DFT results

With r2SCAN meta-GGA, we obtain for an In atom (bonded to 6 O; 3.42 Å from the defect) at interstitial H (charge +1; as a hydroxyl; nearest metals In at 2.6 Å, In at 2.7 Å, In at 3.1 Å, In at 3.3 Å and In at 3.4 Å) in amorphous In2O3 (a-In2O3) (remark: not checked against measurements; a learned potential made the glass; includes a lasting rearrangement of the glass; without the cell's charged background, about 0.2 eV higher per unit of positive charge; with the core hole its sign may differ) an initial-state indium 1s core-electron binding energy minus its mean value in the film without defects of -0.25 eV and an In 1s binding energy shift in the initial-state approximation, relative to the same atom without the defect of -0.05 eV. Calculations on a defect pair of the hydrogen interstitial and a tantalum-for-hafnium substitution (H_i–Ta_Hf) in HfZrO4 [Pc] (N↑ − N↓ equivalent to 1 μB at q = -1 and 0 μB at q = -2, higher-lying local minimum at q = -1) with HSE06 hybrid DFT (remark: a lower electronic state was found; the host also self-traps holes; such energies were too low in their lab check) yield a vertical optical emission energy, defect to valence band, charge -2 before capture of 3.53 eV. Calculations on the reaction NH3(g) → NH2* + H* (dissociative adsorption; NH2 goes to the Ga atom and H to the N atom) at two bonded surface atoms (bare Ga and bare N) on GaN (10-10) (clean, 1 Mg in nearest like top-layer site not bonded to reaction site) (1.32 nm² simulation cell) with transition-state theory on HSE06-D3(BJ)//r2SCAN+rVV10 (remark: r2SCAN+rVV10 missed its lab check on barriers; the adsorbed state is at another site) yield a log10(k/s⁻¹) from the adsorbed state at 700 °C of 9.1, a log10(k/s⁻¹) from the adsorbed state at 900 °C of 9.9 and a log10(k/s⁻¹) from the adsorbed state at 1100 °C of 10.4. Calculations on the etch step *MoOCl + *Cl → MoOCl2(g) (the Mo is an adatom, and takes Cl from the terrace) on Mo(110) whose terrace holds 0.9 Cl atoms per nm² (in-plane supercell area: 1.12 nm2) with r2SCAN+rVV10 (remark: not checked against measurements; the open-shell product is less sure) yield an energy of reaction with the products at infinite separation of 5.94 eV and a desorption energy of the gaseous product from its lowest adsorbed form found of 5.32 eV.